Simulation summary

crystal & symmetry & functional & result \\
\hline
Ba2Sb & I4/mmm, tetragonal & r²SCAN+rVV10 & computed band gap with SOC 0.00 eV \\
C10H10N4O & P-1 & r²SCAN+rVV10 & distance to the convex hull 221 meV atom⁻¹; cohesive energy (E_coh) 4.98 eV per atom; calculated density 1.52 g/cm³ \\
AlNiLa & P21/c, monoclinic & r2SCAN meta-GGA & occupation n_5d per La atom 2.3; centroid of the occupied La 5d PDOS (E_F = 0) -2.22 eV; occupation n_4f per La atom 0.2; centroid of the occupied La 4f PDOS (E_F = 0) -1.57 eV; occupation n_3d per Ni atom 8.9; centroid of the occupied Ni 3d PDOS (E_F = 0) -2.19 eV \\
ordered Rb0.5Li0.5BiMo2O8 & C2/c, monoclinic & r2SCAN meta-GGA & Li quadrupolar coupling magnitude 0.138 MHz; frequency of the uppermost Li NQR line 0.071 MHz; zz component of the Bi electric-field-gradient tensor in its principal axis system 11.6 ×10²¹ V/m²; asymmetry parameter η of the Bi EFG tensor 0.95; Bi quadrupolar coupling magnitude 118 MHz; frequency of the uppermost Bi NQR line 18.2 MHz \\
CsBO2 (caesium metaborate) & R-3c, rhombohedral & r²SCAN shifted to the HSE06 gap & static refractive index n(0) 1.58; ε_∞ 2.51; refractive index at 589 nm 1.60; static electronic birefringence 0.057; birefringence at a wavelength of 589 nm 0.060; V-number 64 \\
Ga2Zn2AgCu2 & C2/m, monoclinic & r2SCAN meta-GGA & reflectance at 450 nm 71 %; reflectance at 550 nm 72 %; reflectance at 633 nm 75 %; reflectance at 650 nm 75 % \\
In5Au2Sc4 & P2/m, monoclinic & r2SCAN meta-GGA & resistivity–mean free path product along the worst axis 32.7 ×10⁻¹⁶ Ω m² \\
AgAlS2 (silver aluminum disulfide) & R-3m, rhombohedral & r²SCAN shifted to the HSE06 gap & optical absorption edge at 1 μm⁻¹ (direct transitions only) 3.20 eV; computed absorption onset energy minus bandgap 0.55 eV; optical absorption edge at 10 μm⁻¹ (direct transitions only) 3.63 eV; absorption coefficient at 589 nm from direct transitions 0.00 per μm; theoretical maximum power conversion efficiency of a 0.5 μm thick solar cell from direct absorption 2.0 % \\